First-principles data

| formula | symmetry | theory | result |
|---|---|---|---|
| HgSn₂Se₂Te | P3m1, No. 156 | HSE06 | density of states within about 0.2 eV of the Fermi level 0.169 states/eV per atom |
| Ca₂La₄Ge₂ON | I4/mmm, No. 139 | TPSS | density of states within about 0.2 eV of the Fermi level 0.649 states/eV per atom |
| V₂Ni | Fmmm, No. 69 | r2SCAN | density of states within about 0.2 eV of the Fermi level 0.969 states/eV per atom; mean Fermi velocity 3.415 10⁵ m/s |
| ZrMoSe₃Te | P3m1, No. 156 | rSCAN | density of states within about 0.2 eV of the Fermi level 0.343 states/eV per atom |